[DFT (r2SCAN)] low-density amorphous InGaZnO₄ (5.24 g/cm³), O atom (of a hydroxyl; neighbours Zn at 2.03 Å (which has 4 O), Zn at 2.08 Å (4 O), Zn at 2.10 Å (4 O); H at 0.966 Å; 0.97 Å from the defect) at interstitial H (charge +1; as a hydroxyl; nearest metals Zn at 2.7 Å, Zn at 2.7 Å, Zn at 2.7 Å, Zn at 3.5 Å and In at 3.8 Å) (remark: such values missed their lab check; a learned potential made the glass): ¹⁷O quadrupole coupling C_Q (eQV_zz/h) = -6.36 MHz, asymmetry parameter η of the electric field gradient tensor = 0.19